DFT results

Cs2O (R-3m) (+3% shear strain between [0001] and [1-100]) was studied in revPBE+D3(BJ) (remark: doubtful: it relaxed to a cell whose proportions differ from the given one's by over 8%), where its effective mass of electrons equals 0.37 mₑ.
barium monoferrite (BaFe$_{2}$S$_{4}$) (+2% uniaxial strain along [100], other dimensions held) was studied in CHGNet 0.3.0 (machine-learned potential), where its energy difference ΔE with respect to the unstrained lattice equals 0.591 meV atom⁻¹ and its σ$_{uniaxial}$ (tensile > 0) equals 0.428 GPa.
Within LDA, trigonal Zr2SSeTe2 (P3m1) is found to have a density of electronic states g(E) within roughly 0.2 eV on either side of the Fermi level of 0.221 states/eV per atom.
Within PBE, Na3OCl (Pm-3m) (-1% biaxial strain in the (001) plane) is found to have an energy difference ΔE with respect to the unstrained lattice of 0.929 meV atom⁻¹ and a mean in-plane normal stress in the tension-positive convention of -0.803 GPa.
Within PBE, Hf$_{2}$Zr$_{2}$C$_{3}$N (R$\bar{3}$m, #166) (+2.4% biaxial strain in the (0001) plane) is found to have a density of electronic states g(E) within roughly 0.2 eV on either side of the Fermi level of 0.161 states/eV per atom, an energy difference ΔE with respect to the unstrained lattice of 22.74 meV atom⁻¹ and a mean in-plane normal stress in the tension-positive convention of 11.65 GPa.
MgMnTe2 (P-3m1) was studied in PBEsol (remark: not the ground state), where its average volume per atom equals 24.6 Å³ per atom.
Within r2SCAN, Ge$_{3}$Si (P3m1, #156) (+1.5% biaxial strain in the (0001) plane) is found to have an energy difference ΔE with respect to the unstrained lattice of 5.446 meV atom⁻¹ and a mean in-plane normal stress in the tension-positive convention of 2.782 GPa.
HfO6RuSr2 (P4/mmm, No. 123) (at 2.5 GPa) was studied in PBE, where its average volume per atom equals 13.1 Å³ per atom.
Sc$_{5}$Al$_{2}$N$_{7}$ (R$\bar{3}$m, #166) was studied in PBE, where its harmonic mean of the directional hole effective masses equals 0.429 mₑ.
Within LDA, InGaSe$_{2}$ (P6$_{3}$mc, #186) is found to have a B$_{0}$ of 38 GPa.
Within PBEsol+U, fluorite PrO$_{2}$ (Fm$\bar{3}$m, #225) (at 12 GPa) is found to have a net magnetic moment μ of 0.33 Bohr magnetons per atom.
Measurements on unstrained CdSiAs2 (chalcopyrite, I-42d) find a = 5.884, c = 10.882 Å (298 K) and a density of 5.117 g/cm³ (X-ray). chalcopyrite CdSiAs$_{2}$ (+4.5% biaxial strain in the (001) plane) was studied in PBE, where its unit cell dimension a equals 6.248 angstrom, its c equals 10.46 angstrom, its mass density equals 4.722 g cm⁻³, its average nearest-neighbour interatomic distance equals 2.495 angstrom, its min. As–1NN distance equals 2.414 angstrom and its distance from arsenic to the furthest atom in its first coordination sphere equals 2.738 angstrom.
MgZnGe$_{2}$O$_{6}$ (R3, #146) was studied in PBE, where its mass density equals 5.378 g cm⁻³, its average nearest-neighbour interatomic distance equals 1.927 angstrom, its unit cell dimension a equals 5.025 angstrom, its c equals 14.02 angstrom and its average of the 6 shortest interatomic distances from the Ge site equals 1.933 angstrom.
Within PBEsol, TiSiO$_{4}$ (P6$_{3}$mc, #186) is found to have an effective mass of electrons of 2.82 mₑ.
Ba2ZrSnO6 (P4/mmm) (+1% biaxial strain in the (001) plane, other dimensions held) was studied in rigid-ion Morse (force field) (remark: without LO-TO splitting), where its highest phonon wavenumber at q = 0 (without LO–TO splitting) equals 789 cm⁻¹.
EuIr$_{4}$C$_{4}$ (P4$_{2}$/nmc, #137) was studied in PBE+U, where its net magnetic moment μ equals 0.77 Bohr magnetons per atom.
Within WC, YTaO4 (P21) (+2% biaxial strain in the (001) plane) is found to have an effective mass of electrons of 1.32 mₑ.
WMo$_{3}$S$_{8}$ (Imm2, #44) (-1.5% uniaxial strain along [100]) was studied in GFN1-xTB (tight binding), where its effective mass of electrons equals 0.90 mₑ.
RuIrSi4 (P4/mmm) was studied in PET-OMat-S (machine-learned potential), where its wavenumber of the lowest-lying optical phonon at the Brillouin zone centre (negative if imaginary) equals 110.5 cm⁻¹.
K$_{2}$Be$_{2}$AsP (P$\bar{6}$m2, #187) was studied in PBEsol, where its wavenumber of the lowest-lying optical phonon at the Brillouin zone centre (negative if imaginary) equals 73.75 cm⁻¹.
Within rSCAN, CaNb$_{2}$O$_{6}$ (P4$_{2}$/mnm, #136) is found to have an effective mass of electrons of 2.19 mₑ.
Within PBE, In$_{4}$PAsSb$_{2}$ (P3m1, #156) (-1.5% biaxial strain in the (0001) plane) is found to have an energy difference ΔE with respect to the unstrained lattice of 4.302 meV atom⁻¹ and a mean in-plane normal stress in the tension-positive convention of -1.453 GPa.
BiFeO$_{3}$ (R3m, #160) (at 4 GPa) was studied in PBEsol, where its relative volume change equals -3.921 %.
Within PBEsol, PtNi$_{4}$CuAl$_{6}$ (Pm, #6) (+1.5% uniaxial strain along [010]) is found to have a density of electronic states g(E) within roughly 0.4 eV on either side of the Fermi level of 0.327 states/eV per atom, an energy difference ΔE with respect to the unstrained lattice of 0.734 meV atom⁻¹ and a σ$_{uniaxial}$ (tensile > 0) of 1.171 GPa.
In experiments on RuO2 (rutile, P42/mnm) at ambient pressure, the band gap is 0 eV (metallic, no gap). Within WC, rutile RuO$_{2}$ (at 1.5 GPa) is found to have a calculated E$_{gap}$ of 0.00 eV.
CdI2-type HfSe$_{2}$ was studied in PBE+D3(BJ), where its wavenumber of the lowest-lying optical phonon at the Brillouin zone centre (negative if imaginary) equals 97.86 cm⁻¹.
In experiments on unstrained PbSe (NaCl type, Fm-3m), the band gap is 0.26 eV (at L). Within PBEsol, rock-salt PbSe (Fm$\bar{3}$m, #225) (+1% biaxial strain in the (111) plane) (remark: doubtful: the gap is so narrow that the bands may be crossed or inverted) is found to have a calculated E$_{gap}$ of 0.07 eV.
Ta$_{2}$Ag (I4/mcm, #140) was studied in PBE, where its average volume per atom equals 18.3 Å³ per atom.
Within PBEsol, Nb$_{5}$N$_{6}$ (P6$_{3}$/mcm, #193) (+2% biaxial strain in the (11-20) plane) (remark: doubtful) is found to have a density of electronic states g(E) within roughly 0.4 eV on either side of the Fermi level of 0.296 states/eV per atom.
Experimentally, ZrCl3 (P63/mcm) has a = 6.384, c = 6.134 Å (β). Experimentally, ZrCl3 (phase not stated) has a density of 3 g/cm³ (291 K). Within PBE+D3(BJ), ZrCl$_{3}$ (P6$_{3}$/mcm, #193) is found to have a unit cell dimension a of 6.332 angstrom, a c of 6.007 angstrom, a mass density of 3.146 g cm⁻³, an average nearest-neighbour interatomic distance of 2.544 angstrom, a min. Zr–1NN distance of 2.544 angstrom and a distance from zirconium to the furthest atom in its first coordination sphere of 2.544 angstrom.
W$_{2}$Co$_{2}$CuAl$_{3}$ (Pmmm, #47) was studied in PBE, where its distance from tungsten to the furthest atom in its first coordination sphere equals 2.751 angstrom.
PbSn$_{3}$O$_{4}$ (Cm, #8) was studied in r2SCAN+rVV10, where its effective mass of electrons equals 0.32 mₑ.